Calculated properties

- VPd2Al (space group Fm-3m): DFT-r2SCAN (remark: not the ground state) density of states within about 0.2 eV of the Fermi level 0.721 states/eV per atom, mean Fermi velocity 4.022 10⁵ m/s, spin polarisation near the Fermi level 34.23 %, largest spin moment on one atom 2.063 μB
- ZnLi₃ (space group No. 221): DFT (LDA) density of states within about 0.2 eV of the Fermi level 0.392 states/eV per atom, mean Fermi velocity 7.689 10⁵ m/s